Calculated properties

| compound | symmetry | case | method | remark | result |
|---|---|---|---|---|---|
| Hf3ZrTi2Au3Cu3 | Cmm2 | +2.4% uniaxial strain along [001] | r²SCAN | - | volume 17.4 Å³ per atom |
| tetragonal CuPt₂Hf | I4/mmm | - | rSCAN | - | density of states within about 0.2 eV of the Fermi level 0.348 states/eV per atom; mean Fermi velocity 6.097 10⁵ m/s |
| trigonal InAl₃Ba₂O₈ | P3 | - | HISS+SOC | - | calculated band gap 5.35 eV |
| Nb2CuCS2 | P3m1 | -0.5% biaxial strain in the (11-20) plane | PBEsol | without LO-TO splitting | highest zone-center phonon 650 cm⁻¹ |